| formula | space group | method | remark | bulk over shear modulus | longitudinal sound speed [km/s] | transverse sound speed [km/s] | mean sound speed [km/s] | Debye temperature [K] | minimum lattice thermal conductivity [W/(m K)] |
|---|---|---|---|---|---|---|---|---|---|
| monoclinic Zn2CoTa2O8 | C2/c | r2SCAN+U | - | 2.79 | 5.41 | 2.67 | 2.99 | 398 | 1.2 |
| tetragonal MgGeSb2 | I-42d | r2SCAN+rVV10 | - | 2.27 | 4.02 | 2.12 | 2.37 | 224 | 0.47 |
| CH2ClHgN5 | P21/c | r2SCAN+rVV10 | - | 2.75 | 3.62 | 1.79 | 2.01 | 262 | 0.77 |
| LaNiCuAl | R3m | r2SCAN | metallic, and in good metals electrons carry most of the heat | 2.47 | 4.53 | 2.32 | 2.60 | 289 | 0.71 |
| tetragonal BaCuAsS4 | I-4 | r2SCAN+rVV10 | - | 2.55 | 3.71 | 1.88 | 2.11 | 211 | 0.47 |
| orthorhombic Cu2FeO4 | Imma | r2SCAN+U | - | 2.76 | 6.74 | 3.33 | 3.74 | 513 | 1.6 |
| monoclinic Y4CoRh | C2/c | r2SCAN | metallic, and in good metals electrons carry most of the heat | 3.41 | 3.72 | 1.71 | 1.92 | 196 | 0.47 |
| Y2Co3 | Cmce | r2SCAN | metallic, and in good metals electrons carry most of the heat | 2.58 | 4.58 | 2.32 | 2.60 | 295 | 0.74 |